DFT results

We ran PBEsol on r2SCAN+rVV10 geometries on a free-standing (001) film of 6 cation layers cut from tetragonal (P42/nmc) HfO2 (indexed on a 3.6 × 3.6 × 5.2 Å cell, with 1 × (O replaced by 2 Cl) on each face per 25 Å² cell) (remark: not checked against measurements) and found that its energy of the parent bulk crystal relative to the bulk monoclinic (P21/c) phase is 134.8 meV per cation.